Computed values

H2O* → OH* + H* step on the (0001) facet of Ru precovered with 1.3 COD per nm², 1.59 nm² cell, cod: 1,5-cyclooctadiene by harmonic transition-state theory on rev-vdW-DF2 (remark: this method missed its lab check on clean surfaces' barriers; any barrier to entering the layer is left out) -> log10 of the reactive sticking coefficient at 300 °C, neglecting site blocking by the layer -2.7